Within PBEsol (partly with r2SCAN force constants) + T-matrix and Boltzmann transport, W on Ga's site in beta-Ga2O3 (C2/m) (octahedral Ga site, charge +3, no free-carrier scattering, 1e20 defects/cm³, axes b < c < a) (remark: the same calculation in r2SCAN missed its lab check on dopants that give free carriers; the defect's scattering is probably a little low; the change in the bonds probably reaches beyond the atoms calculated) is found to have a lattice contribution to the thermal conductivity parallel to a at 300 K of 7.68 W m-1 K-1, a lattice thermal conductivity along the b axis at 300 K of 12.1 W m-1 K-1 and a lattice thermal conductivity perpendicular to the ab plane at 300 K of 10.1 W m-1 K-1.

V_O near the a-HfO2/a-SiO2 interface (2.7 Å into the amorphous HfO2 from interface 1, total charge 0, reaction: the O vacancy + H2 → 2 H on its cations) was studied in HISS (remark: one path at one site in one model; an end point may not be fully relaxed; more than one step, with one saddle converged; not checked against measurements), where its ETS − E(site⁰) − E(H2, gas) equals 1.80 eV.

Within r²SCAN, an In atom (bonded to 5 O at 2.08 to 2.26 Å) in melt-quenched amorphous InGaZnO4 (quench rate 270 K/ps) (defect-free, quenched sample 4) (remark: such values missed their lab check, which had only other elements; a learned potential made the glass) is found to have a ¹¹⁵In NMR quadrupolar coupling parameter C_Q of -186 MHz and an asymmetry parameter η of the electric field gradient tensor of 0.59.

P in place of one Rh atom 3.3 Å below the Si-terminated MnP-type RhSi(011) surface (axes b < a < c) was studied in BEEF-vdW on rescaled rev-vdW-DF2 geometries (remark: the same calculation in rev-vdW-DF2 missed its lab check on pure metals; a whole plane shifted sideways, so it may depend on the slab's size), where its ΔE_sub (P from PH3(g) − 3/2 H2(g), Rh to Rh(s)) equals 2.76 eV.